First-principles data

At the PBEsol level, orthorhombic VPd4Ni3Ge4 in No. 38 shows an average DOS within approximately ±0.4 eV of the Fermi level of 0.601 states/eV per atom, a DOS spin polarization near EF of -0.32 % and a maximum local spin moment of 1.146 μ_B. At the optB88-vdW level, cubic MgAuIn in No. 216 (remark: doubtful) shows an average DOS within approximately ±0.4 eV of the Fermi level of 0.435 states/eV per atom. At the LDA level, Na substituting for Mo (site 1 of 2) in MoN in P63/mmc (25% Na) shows an average DOS within approximately ±0.4 eV of the Fermi level of 0.210 states/eV per atom. According to PBEsol, a neutral H interstitial in Ba3Nb4O12 in Im-3m (38-atom cell) (remark: doubtful: the k-mesh, or the interpolation on it, may be too coarse) has an average DOS within approximately ±0.4 eV of the Fermi level of 0.198 states/eV per atom.